Calculated properties

* the gas-phase dissociative electron attachment e⁻ + P(NH2)(NHtBu)2 → P(NH2)(NHtBu) + NHtBu⁻: r²SCAN-D4//ωB97X-D3(BJ) (remark: not checked against measurements) reaction threshold energy from thermochemistry at 0 K 2.30 eV
* Si<sub>2</sub>H<sub>6</sub>* ⟶ SiH<sub>3</sub>SiH<sub>2</sub>* + H* on a 5.1 nm⁻² F-precovered, Si-terminated PtSi(011) surface (b < a < c), 1.58 nm² cell: RPBE//rev-vdW-DF2 (remark: it may split as it lands; the reactant is unbound in this method, so this means little) reaction barrier measured from the adsorbed reactant 0.49 eV
* ScN [Fm-3m], (110) surface, 15.9 Å slab, with a stepped cut in a cell of 4.50 × 6.36 Å: r²SCAN (remark: may be a surface state) energy to raise an electron from the highest filled state to the vacuum level 3.76 eV
* CuInP2S6-type monolayer of CuBiP2Se6 at the transition state of uniform reversal with its dipole like the polar form's, the polar form is taken with its dipole pointing up, in an applied vertical field D/ε0, positive upward, atoms held fixed: GGA-PBEsol (remark: not checked against measurements) energy relative to its polar form at 2 V/nm 43.17 meV per 10-atom cell
* amorphous InGaZnO<sub>4</sub> (quenching rate = 270 K/ps) with one O atom replaced by F: HSE06 (relaxed in HSE06) (remark: a learned potential made the glass; not checked against measurements; a lower hop is often missed; one hop doesn't show how mobile it is) σ over sites of the minimum single-hop migration barrier, F at q = +1 0.57 eV
* hydroxylated hexagonal La2O3(0001), with 10.0 OH per nm², Cl atom (in Cl3Ti; bonded to Ti) of the adsorbed product of the step O-H* + TiCl4 → O-TiCl3* + HCl, coverage 0.83 per nm²: PBEsol ΔSCF on r²SCAN+rVV10 geometries (remark: its lab check passed, but had no case like this; one of several forms of this termination; the surface is metastable, as it has a lower form; the product may have lower forms; a little less sure, as it converged slowly) Cl 2p3/2 binding energy (referenced to the vacuum level of the adsorbate-free surface, calibrated to one measured line) 201.63 eV
* amorphous In-Ga-Zn-O (In:Ga:Zn = 3:2:1), O atom (bonded to 2 In and 1 Ga; 2.75 Å from the defect) at an O vacancy holding two H (charge 0; as two H on metals; the missing O was bonded to 3 In and 1 Ga; nearest metals In at 2.1 Å, Ga at 2.2 Å, In at 2.4 Å, In at 2.4 Å and Ga at 3.7 Å): r²SCAN (remark: not checked against measurements; a learned potential made the glass; with the core hole its sign may differ) initial-state contribution to the O 1s binding energy shift from the average over O atoms in the defect-free film -0.94 eV, O 1s binding energy shift in the initial-state approximation, relative to the same atom without the defect -0.31 eV
* reaction HfCpNCl* → HfCpCl* + N* on Hf/N-terminated HfN(100): r²SCAN+rVV10//rev-vdW-DF2 (remark: this method puts whole depositions too far uphill) reaction energy with each species adsorbed separately 2.04 eV